DFT results

We ran PET-OMAD-S (machine-learned potential) on the scandium gallium nitride ScGaN$_2$ in P3m1, no. 156 and found that its ΔH$_f$ is -1.15 eV per atom.

We ran DFT-PBE on the bismuth nickel sulfide Bi$_3$Ni$_3$S$_8$ in R-3m, no. 166 and found that its ΔH$_f$ is -0.16 eV per atom.

We ran DFT-PBEsol on the zirconium titanium vanadium nitride ZrTiVN$_3$ in P3m1, no. 156 and found that its ΔH$_f$ is -1.61 eV per atom.

When Ta3GeO8 in I-42m is calculated with DFT-PBE, the ΔH$_f$ is -2.29 eV per atom.